{"compound": "α-cristobalite SiO2(101) with 4.9 single silanols per nm²", "system": "band of the Si-O stretch of OH bonded to Si (mixed with the motion of the slab's own bonds; the higher in wavenumber of 2 such; 2 modes per cell) at the reacting site after the step O-H* + SiMe2(NMe2)2 → O-SiMe(NMe2)2* + CH4, 1.6 nm² cell", "method": "rev-vdW-DF2", "remark": "the product may have lower forms", "average length of the stretching bonds [angstrom]": 1.633}